DFT results

We ran r2SCAN+SOC on ScHfP<sub>2</sub> (I4<sub>1</sub>/amd, no. 141) and found that its formation energy is -1.58 eV per atom.
When Hf2SiGeO8 (C222) is calculated with DFT-r2SCAN, the mean electron effective mass is 0.60 electron masses.
When ordered ZnSe<sub>0.625</sub>Te<sub>0.375</sub> (P3m1, no. 156) is calculated with AK13, the hole mass (harmonic mean over directions) is 0.441 m_e.
When SrCd4Se2S3 (Immm) is calculated with PET-OMAD-S (machine-learned potential), the lowest optical phonon at the zone centre (negative if imaginary) is -30.78 cm⁻¹.
We ran DFT-HSE06 on PtCuPSe<sub>2</sub> (Cmc2<sub>1</sub>, no. 36) and found that its volume is 18.4 Å³ per atom.
We ran HISS on Rh<sub>4</sub>NiAu (P4/mmm, no. 123) and found that its volume is 13.6 Å³ per atom.
We ran LAK on BaPt<sub>3</sub>Ga<sub>2</sub> (P6/mmm, no. 191) (remark: doubtful) and found that its density of states within about 0.2 eV of the Fermi level is 0.245 states/eV per atom.
We ran PET-OMAD-S (machine-learned potential) on Nb<sub>2</sub>AlC (R-3m, no. 166) and found that its formation energy is -0.52 eV per atom.